Simulation summary

Compound  Space group  Method  Polycrystalline shear modulus in the Voigt-Reuss-Hill approximation [GPa]  Modulus of elasticity (Hill average) [GPa]  c11 [GPa]  c12 [GPa]  c13 [GPa]  c33 [GPa]
Mg3CuAl3Ge2  P-62m  PET-MAD-S 1.6 (machine-learned potential)  34.64  88.93  113.3  50.37  39.72  130.0